First-principles data

Crystal; Space group; System; Theory; Remark; Result
RhTe6I3; R-3c; Ni substituting for Rh, 1 in 4; vdW-DF-C09; -; "net spin moment of the cell 1 μB; largest spin moment on one atom 0.471 μB"
V2Cl3Br3; P-62m; Mg substituting for V, 1 in 6; HSE06+D3(BJ); -; "net spin moment of the cell 9 μB; largest spin moment on one atom 1.919 μB"
3R-GaSe; -; Ta(Se) center (site 1 of 2), 7.14% Ta doping; SOGGA11; -; "net spin moment of the cell 1 μB; largest spin moment on one atom 0.491 μB"
K2PdNiH6; P-3m1; Al substituting for Ni, 1 in 6; PBEsol; doubtful; "net spin moment of the cell 0.569 μB; largest spin moment on one atom 0.110 μB"
V2Hf3Se10; P-1; Bi(Se) center (site 4 of 5), 1 of 20 replaced; HSE06; -; "net spin moment of the cell 7.188 μB; largest spin moment on one atom 1.866 μB"
sulvanite-type VCu3Se4; -; neutral vanadium-on-copper antisite, 32-atom supercell; PBEsol; -; "net spin moment of the cell 2.002 μB; largest spin moment on one atom 1.150 μB"
Al4NiCo3; P4/mmm; Cu(Co) center (site 2 of 2), 1 of 12 replaced; PBEsol; doubtful; net spin moment of the cell 0.657 μB
ilmenite-type NbLiO3; R-3; In(Nb) center, 1 of 8 replaced; r2SCAN; -; "net spin moment of the cell 2 μB; largest spin moment on one atom 0.483 μB"